crystal	case	method	remark	result
p(2×2)-O/Ir(111) (0.25 ML, fcc hollow)	surface O atom (bonded to Ir, and to S of the adsorbate; 0.9 Å above the adsorbate-free surface's top heavy atom) beside reacted SOCl2 (split into ClOS (on Ir and O) and Cl (on Ir)), coverage 0.98 × 10¹⁴ cm⁻²	r2SCAN on r2SCAN+rVV10 geometries	other products may be lower	Bader atomic charge q(O) in the electronic ground state -1.16 e; Bader atomic charge q(O) in the core-hole final state, hole charge counted -0.76 e
near-interface oxygen vacancy in a-La$_2$O$_3$/a-SiO$_2$	d = 1.8 Å from interface 1 into a-La$_2$O$_3$, local coordination 4 × La	TASK	one site in one model; a metastable level in HSE06; the glass itself may hold the carrier; the defect moves or rebonds away from this site; a nearby site is lower; a lower state of another sort isn't counted; not converged with the cell's size; a lower structure may be missing; the same calculation in HSE06 missed its lab check	defect level (+2/+1) above E$_V$ of a-La$_2$O$_3$ 4.38 eV
CpNi(allyl)/Al(C$_2$H$_5$)$_3$ thermal ALD process for NiAl on Al-terminated NiAl(100)	doses: 10 Pa for 2 s then 100 Pa for 10 s, with 5 s purges	a mean-field microkinetic model on rev-vdW-DF2 (worse than guessing on published processes)	this model missed its lab check; growth from the precursor alone may be false; the precursor already loosens a ligand as it lands; the model has no sink for the precursor's carbon, so any that stays limits growth; no growth of NiAl, with solid C favoured; that may be false, as this functional puts deposition too far uphill; the co-reactant alone keeps depositing its own metal	net growth per cycle (GPC) of Al at 100 °C -0.0078 atoms/nm²; net growth per cycle (GPC) of Ni at 100 °C 0.022 atoms/nm²
shorted FeCAP made of (001)-oriented Pca21 Hf$_{0.5}$Zr$_{0.5}$O$_2$ and W(110) electrodes	ordered-alloy slab of 8 cation planes, bcc W strained to fit the slab, abrupt single-domain approximation, all terminating cations at the upper interface exchanged for Y with 1/2 O taken out there for each, downward polarization with respect to cubic fluorite	RPBE on r2SCAN+rVV10 geometries	not checked against measurements	out-of-plane electric field in the film (negative when opposite to the polarization) -3.2 MV/cm
amorphous Ga-Zn oxide (Ga:Zn = 1:2)	Ga atom (bonded to 4 O at 1.80 to 1.90 Å) (the lower in coupling of 2 such), defect-free, quenched sample 5	HSE06 on r2SCAN geometries	such values missed their lab check; a learned potential made the glass	gallium-71 quadrupolar coupling C_Q -20.8 MHz
thermal AB-cycle ALD of Ti$_5$Si$_3$ (A = Ti(C$_6$H$_6$)$_2$, B = SiH$_3$N(CH$_3$)$_2$) on Si/Ti-terminated Ti$_5$Si$_3$(0001)	doses: 10 Pa for 2 s then 100 Pa for 10 s, with 5 s purges	a mean-field microkinetic model on RPBE//rev-vdW-DF2 (worse than guessing on published processes)	this model missed its lab check; growth from the precursor alone may be false; the model has no sink for the precursor's carbon, so any that stays limits growth; no growth of Ti5Si3; that may be false, as this functional puts deposition too far uphill	net growth per cycle (GPC) of Si at 100 °C 0.00 atoms/nm²; net growth per cycle (GPC) of Ti at 100 °C 0.00 atoms/nm²; net growth per cycle (GPC) of Si at 300 °C 0.00 atoms/nm²; net growth per cycle (GPC) of Ti at 300 °C 0.00 atoms/nm²
surface reaction NO(ads) → N(ads) + O(ads) on Rh(100)	-	harmonic transition-state theory on optB88-vdW//rev-vdW-DF2	the same calculation in rev-vdW-DF2 missed its lab check on barriers	lg(k$_{fwd}$/s⁻¹) at 200 °C 7.8; lg(k$_{fwd}$/s⁻¹) at 300 °C 8.6; lg(k$_{fwd}$/s⁻¹) at 400 °C 9.1; log10(k$_{rev}$/s⁻¹) at 300 °C, per site at unit coverages -0.2
the reaction SiCl3CH3* → SiCl2CH3* + Cl* on Si/Ti-terminated C54-TiSi2(131) (axes a < b < c)	-	rev-vdW-DF2	-	silicon-chlorine distance in the activated complex (bond being broken) 2.22 Å; absolute value of the transition-state imaginary frequency, frozen slab 122 cm^-1; net Bader charge of the adsorbate at the transition state -0.31 e; ZPE difference between transition state and initial state -0.02 eV